Simulation summary

## Cd₂CeK₃O₆ (space group C2/m, #12)
r2SCAN shifted to the HSE06 gap results
direct absorption onset at α = 10 μm⁻¹: 0.74 eV
theoretical maximum power conversion efficiency of a 0.5 μm thick solar cell from direct absorption: 23.4 %